## inward transport of phosphorus atoms at the (110)-oriented molybdenum surface, 1.8 phosphorus atoms nm⁻², surface to subsurface (depth ≤ 2.15 Å), most stable site in each region
rev-vdW-DF2 + harmonic transition-state theory results
remark: not checked against measurements; the saddle leads to a state with a displaced host atom
base-10 logarithm of the rate constant in s⁻¹ at 200 °C: -57.1
base-10 logarithm of the rate constant in s⁻¹ at 300 °C: -45.0
base-10 logarithm of the rate constant in s⁻¹ at 400 °C: -36.4

## glassy La2O3, reaction La-O + H2 → La-H + H-O of one molecule with one La-O bond, one site selected for a low-lying transition state and product, d(La–O) = 2.39 Å, ∠La–O–La = 105° and 106° involving this bond, attacked La with 6 O neighbors, leaving O with 3 La
r²SCAN+rVV10 results
remark: barely checked against measurements; a learned potential made the glass; probably about 0.2 eV too low, to judge by coupled cluster on molecules; the search is unsure in glasses with a metal; the attacked bond doesn't fully break
barrier height ΔE‡ relative to the infinitely separated molecule and glass: 0.21 eV
ΔE‡ relative to the molecule's lowest minimum beside the bond: 0.12 eV

## rutile SnO2, N-Sb pair (N_O–Sb_Sn), most stable geometry for each charge state
HSE06 results
remark: the supercell may bias an open shell's anisotropy; not checked against measurements
ΔE^f (q = +1, EF = Ev, hydrostatic, ΔV/V0 = -1.5%): -2 meV
ΔE^f (q = +1, EF = Ev, hydrostatic, ΔV/V0 = +1.5%): 0 meV
change in defect formation energy at -2% biaxial strain in the (001) plane for charge state +1, with the Fermi level at the VBM: -11 meV
change in defect formation energy at +2% biaxial strain in the (001) plane for charge state +1, with the Fermi level at the VBM: -2 meV
formation energy change ΔE_form at the VBM for defect charge +1 (uniaxial stress ∥ [100], -1% strain): -3 meV
formation energy change ΔE_form at the VBM for defect charge +1 (uniaxial stress ∥ [100], +1% strain): -2 meV

## reaction of the HF2⁻ anion with Sn(OH)3–OSn(OH)3 (model compound for SnO2) that cleaves the Sn–O linkage in water, explicit solvation by 2 further H2O, 1 mol dm⁻³ etchant, mechanism in which the metal first coordinates the new ligand
ωB97M-V/SMD//B3LYP-D4 results
remark: this method missed its lab check; the change with temperature is unreliable; the metal has fewer neighbors than in many solids, so may react far more easily than its film; the metal may hold too few waters; ωB97M-V's barriers on metals are below measured ones; forms with a further bridge, which can be much lower, were left out
largest free energy barrier at 80 °C measured from the reactants or any preceding minimum: 53.3 kJ mol⁻¹
common logarithm of the transition-state theory (TST) rate per bond per second in 1 molar etchant at 80 °C: 5.0